Calculations on the gas-phase reaction Pb(NEtMe)2 → PbH(NEtMe) + MeN=CHMe with ωB97M-V//PBE0-D3(BJ) (remark: not checked against measurements) yield an enthalpy of activation, ΔH‡, at T = 298 K for one step of 111.3 kJ/mol, a G_TS − G_reactants at 298 K and 1 bar, single step of 111 kJ/mol, a G_TS − G_reactants at 500 K and 1 bar, single step of 110 kJ/mol and a G_TS − G_reactants at 700 K and 1 bar, single step of 109 kJ/mol.
Calculations on the gas-phase reaction TiCp2Cl2 + H2O → TiCp2Cl(OH) + HCl with CCSD(T)//PBE0-D3(BJ) (remark: not checked against measurements; the barrier from the reactants' complex may be much higher) yield a one-step activation enthalpy at 298 K relative to the separated reactants of 90.1 kJ/mol.
With ωB97M-V//PBE0-D3(BJ), we obtain for the gas-phase reaction P(NEtMe)3 + H2O → P(NEtMe)2(OH) + HNEtMe (remark: not checked against measurements; the barrier from the reactants' complex may be much higher) a one-step activation enthalpy at 298 K relative to the separated reactants of 125.6 kJ/mol, a ΔG‡ (298 K, 1 bar), one step, relative to separated reactants of 178 kJ/mol, a ΔG‡ (500 K, 1 bar), one step, relative to separated reactants of 213 kJ/mol and a ΔG‡ (700 K, 1 bar), one step, relative to separated reactants of 246 kJ/mol.
Calculations on the gas-phase reaction W(O)HCl3 → WOCl2 + HCl with r2SCAN-D4//PBE0-D3(BJ) (remark: not checked against measurements; the products need a change of spin) yield an enthalpy of activation, ΔH‡, at T = 298 K for one step of 201.0 kJ/mol.
Calculations on the gas-phase reaction GaEt3 + HF → GaEt2F + C2H6 with ωB97M-V//PBE0-D3(BJ) (remark: not checked against measurements; the barrier from the reactants' complex may be much higher) yield a one-step activation enthalpy at 298 K relative to the separated reactants of 9.6 kJ/mol, a ΔG‡ (298 K, 1 bar), one step, relative to separated reactants of 52 kJ/mol, a ΔG‡ (500 K, 1 bar), one step, relative to separated reactants of 80 kJ/mol and a ΔG‡ (700 K, 1 bar), one step, relative to separated reactants of 109 kJ/mol.
With ωB97M-V//ωB97X-D3(BJ), we obtain for the gas-phase protolysis Pt(MeCp)(CH3)3 + CH3CH(CH3)OH → Pt(CH3CH(CH3)O)(MeCp)(CH3)2 + CH4 (remark: this method missed its lab check on activation energies) a ΔH‡(298 K) relative to separated reactants on the singlet surface of 179.0 kJ/mol.
With ωB97M-V//ωB97X-D3(BJ), we obtain for the bimolecular gas-phase abstraction step H + MoO2Br2 → MoO2Br + HBr (remark: this method missed its lab check on activation energies; a far lower saddle may exist) a doublet TS enthalpy relative to isolated reactants (T = 298 K) of 28.7 kJ/mol.
Calculations on NbF5 + SiH2Cl2 → NbClF4 + SiH2ClF (gas-phase ligand exchange) with PBE0-D3(BJ)//ωB97X-D3(BJ) (remark: not checked against measurements) yield a ΔH‡(298 K) relative to separated reactants on the singlet surface of 44.8 kJ/mol.
Calculations on the gas-phase reaction La(NMe2)3 + H2O → La(NMe2)2(OH) + HNMe2 with r2SCAN-D4//ωB97M-V (remark: not checked against measurements; the saddle lies below the separated products; the reactants first form a complex; a lower saddle may have been missed; the barrier from the reactants' complex may be much higher) yield a one-step activation enthalpy at 298 K relative to the separated reactants of -79.4 kJ/mol.
With PBE0-D3(BJ), we obtain for the gas-phase reaction Cu(thd)2 + H2 → CuH(thd) + Hthd (thd: 2,2,6,6-tetramethyl-3,5-heptanedionato) (remark: not checked against measurements; the saddle lies below the separated products; oxidative addition wasn't searched) a one-step activation enthalpy at 298 K relative to the separated reactants of 115.3 kJ/mol and an Eyring activation entropy of one step at 298 K and 1 bar, with separated reactants as reference of -105 J/(mol K).
With CCSD(T)//ωB97X-D3(BJ), we obtain for the gas-phase addition MoO2I2 + SiH4 → Mo(SiH3O)(OH)I2 (remark: not checked against measurements; its basis overbinds saddles with such heavy atoms, so the barrier is probably too low) a ΔH‡(298 K) relative to separated reactants on the singlet surface of 167.2 kJ/mol.
Calculations on the gas-phase reaction vtms → Si(CH2)(CH3)(CHCH2) + CH4 (vtms: vinyltrimethylsilane, SiC5H12) with optB88-vdW//PBE0-D3(BJ) (remark: the same calculation in ωB97M-V missed its lab check on main-group barriers) yield a ΔH‡ at 298 K for one step of 344.3 kJ/mol.